DFT results

## Al₄Ge₃O₁₂ in C2/c, #15
HSE06 with spin-orbit coupling where it matters, over all directions results
mean electron mass: 0.42 electron masses

## wurtzite MgTe in P63mc
r2SCAN+rVV10 results
mean electron mass: 0.20 electron masses

## CaFeMoSb₂(PO₄)₆ in R3, #146, carriers: both
HSE06 with spin-orbit coupling where it matters, over all directions results
remark: without spin-orbit coupling
mean electron mass: 28.17 electron masses

## quartz-type GaPO₄
HSE06 with spin-orbit coupling where it matters, over all directions results
mean electron mass: 0.51 electron masses